First-principles data

Crystal & Symmetry & Method & Result \\
\hline
Ag2CuSnSe4 & I-4, tetragonal & r²SCAN+rVV10 & DOS at E$_F$ with SOC 0.60 per eV per atom \\
SrPtGa & P63/mmc & DFT-r2SCAN & DOS at E$_F$ with SOC 0.59 per eV per atom \\
Sc$_3$OsC$_3$ & Cmcm & DFT-r2SCAN & DOS at E$_F$ with SOC 0.53 per eV per atom; cohesive energy including spin-orbit coupling 6.67 eV atom⁻¹ \\
RuPt$_5$ & C2/m & DFT-r2SCAN & DOS at E$_F$ with SOC 1.38 per eV per atom; cohesive energy including spin-orbit coupling 5.29 eV atom⁻¹ \\
Mg$_2$Ga$_9$Sn & P4/mmm & DFT-r2SCAN & DOS at E$_F$ with SOC 0.35 per eV per atom \\
Pd$_{12}$CuBi$_3$ & P4/mmm & DFT-r2SCAN & DOS at E$_F$ with SOC 0.46 per eV per atom \\
Hf$_2$InN & R$\bar{3}$m & DFT-r2SCAN & DOS at E$_F$ with SOC 0.35 per eV per atom \\
Mg$_2$Ir$_5$InSi$_2$ & P4/mbm & DFT-r2SCAN & DOS at E$_F$ with SOC 0.30 per eV per atom \\
WNi$_6$Rh$_2$ & C2/m & DFT-r2SCAN & DOS at E$_F$ with SOC 0.92 per eV per atom; cohesive energy including spin-orbit coupling 5.09 eV atom⁻¹ \\
Ca$_2$La$_2$Ir & P4/mmm & DFT-r2SCAN & DOS at E$_F$ with SOC 0.74 per eV per atom; cohesive energy including spin-orbit coupling 4.01 eV atom⁻¹ \\
YbPdZn & Pnma & DFT-r2SCAN & DOS at E$_F$ with SOC 1.49 per eV per atom \\
TiNiPt$_3$ & C2/m & DFT-r2SCAN & DOS at E$_F$ with SOC 0.72 per eV per atom; cohesive energy including spin-orbit coupling 5.58 eV atom⁻¹ \\
Sr$_2$HfZrP$_4$ & P2/m & DFT-r2SCAN & DOS at E$_F$ with SOC 0.10 per eV per atom \\
V$_3$Sn & Cmcm & DFT-r2SCAN & DOS at E$_F$ with SOC 0.77 per eV per atom \\
Rh$_3$Pt$_5$ & Cmmm & DFT-r2SCAN & DOS at E$_F$ with SOC 1.55 per eV per atom; cohesive energy including spin-orbit coupling 5.22 eV atom⁻¹ \\
Pd$_3$Pt$_2$Au$_3$ & Immm & DFT-r2SCAN & DOS at E$_F$ with SOC 0.86 per eV per atom \\